DFT results

Formula & Symmetry & Case & Method & Remark & Result & measured \\
\hline
ReSTe & P-6m2 & - & PBE & - & density of states within about 0.2 eV of the Fermi energy 0.798 states/eV per atom; spin polarization near the Fermi level 7.47 %; largest local spin magnetic moment μ_spin 0.368 Bohr magnetons & - \\
CoPt & Pm-3m & - & PBE & - & density of states within about 0.2 eV of the Fermi energy 1.664 states/eV per atom; spin polarization near the Fermi level -86.55 %; largest local spin magnetic moment μ_spin 1.973 Bohr magnetons & CoPt (CuAuI type, P4/mmm): ordered moment = 1.6 μB (for Co, atomically ordered) \\
AuHgSn8 & C222 & -1.6% uniaxial strain along [100] & PBE & doubtful & density of states within about 0.2 eV of the Fermi energy 0.365 states/eV per atom & - \\
RuAg & Cmmm & at 9 GPa & PBE & - & density of states within about 0.2 eV of the Fermi energy 1.105 states/eV per atom; average electron speed at the Fermi level 4.269 10⁵ m/s; spin polarization near the Fermi level 9.15 %; largest local spin magnetic moment μ_spin 0.696 Bohr magnetons & - \\
TiSi & Cmmm & +3% biaxial strain in the (001) plane, other dimensions held & PBEsol & - & density of states within about 0.2 eV of the Fermi energy 0.590 states/eV per atom; elastic strain energy 22.84 meV atom⁻¹; average in-plane stress (tensile positive) 7.833 GPa & - \\
PdNi3Ge4 & Pm & -0.8% uniaxial strain along [100] & revPBE & - & density of states within about 0.2 eV of the Fermi energy 0.332 states/eV per atom; elastic strain energy 0.365 meV atom⁻¹; tension-positive uniaxial stress -1.066 GPa & - \\
C15 ZrW2 & - & +2.25% biaxial strain in the (001) plane & PBE & - & density of states within about 0.2 eV of the Fermi energy 0.479 states/eV per atom; elastic strain energy 16.78 meV atom⁻¹; average in-plane stress (tensile positive) 6.321 GPa & - \\
AlMoCo4 & F-43m & - & PBEsol & - & density of states within about 0.2 eV of the Fermi energy 1.372 states/eV per atom; spin polarization near the Fermi level -10.06 %; largest local spin magnetic moment μ_spin 0.211 Bohr magnetons & - \\
Sn3Si & P3m1 & - & PBEsol & - & density of states within about 0.2 eV of the Fermi energy 0.103 states/eV per atom & - \\
Pt2Ni2SiGe3 & Pm & -0.5% uniaxial strain along [001] & RPBE & - & density of states within about 0.2 eV of the Fermi energy 0.356 states/eV per atom & - \\
Pt6Ge2Si & P-62m & -1% uniaxial strain along [1-100] & LDA & - & density of states within about 0.2 eV of the Fermi energy 0.208 states/eV per atom; elastic strain energy 0.446 meV atom⁻¹; tension-positive uniaxial stress -0.957 GPa & - \\
LuOs3B2 & P6/mmm & +1.6% biaxial strain in the (10-10) plane, other dimensions held & PBEsol & - & density of states within about 0.2 eV of the Fermi energy 0.529 states/eV per atom; elastic strain energy 12.73 meV atom⁻¹; average in-plane stress (tensile positive) 9.437 GPa & - \\
Ti2Co2NiSi4 & P3m1 & - & PBEsol & - & density of states within about 0.2 eV of the Fermi energy 0.528 states/eV per atom & - \\
Mo7Ag & C2/m & +2% biaxial strain in the (001) plane & PBEsol & - & density of states within about 0.2 eV of the Fermi energy 0.704 states/eV per atom; elastic strain energy 14.57 meV atom⁻¹; average in-plane stress (tensile positive) 7.564 GPa & - \\
AgCuPdSn & Pm & - & LAK & - & density of states within about 0.2 eV of the Fermi energy 0.332 states/eV per atom & - \\
TiNiSi2 & P4/mmm & +3% biaxial strain in the (001) plane, other dimensions held & PBEsol & - & density of states within about 0.2 eV of the Fermi energy 0.491 states/eV per atom; elastic strain energy 23.01 meV atom⁻¹; average in-plane stress (tensile positive) 9.996 GPa & - \\